First-principles data

| crystal | space group | case | theory | result |
|---|---|---|---|---|
| AgBiS | Pnma | Se substituting for S, 1 in 8 | PBE | a-axis length 12.53 Å; cell parameter along the b axis 4.413 Å; cell parameter along the c axis 6.420 Å; avg. dopant–NN distance (4 neighbors) 2.671 Å; relative change in mean atomic volume 1.083 % |
| ordered Hf0.5Zr0.5GeO4 | C2, No. 5 | - | r2SCAN | a-axis length 6.875 Å; cell parameter along the b axis 10.53 Å; cell parameter along the c axis 4.862 Å |